formula & symmetry & functional & result \\
\hline
Pr2Sn2O7 pyrochlore & - & r2SCAN & average vibrational frequency of the praseodymium atoms 136 cm⁻¹; average vibrational frequency of the tin atoms 213 cm⁻¹; average vibrational frequency of the oxygen atoms 425 cm⁻¹ \\
ScIr3Si7 & R-3c & r2SCAN & average vibrational frequency of the scandium atoms 160 cm⁻¹; average vibrational frequency of the iridium atoms 154 cm⁻¹; average vibrational frequency of the silicon atoms 322 cm⁻¹ \\